We ran HSE06 (partly with r²SCAN force constants) + T-matrix and Boltzmann transport on As on Ga's site in zinc-blende GaP (F-43m) (charge +2, no free-carrier scattering) (remark: the same calculation in r2SCAN missed its lab check on dopants that give free carriers; the defect's scattering is probably a little low) and found that its defect concentration giving ΔκL/κL,0 = −10% at room temperature is 3.1e+19 cm⁻³ and its defect concentration giving ΔκL/κL,0 = −50% at room temperature is 4.9e+20 cm⁻³.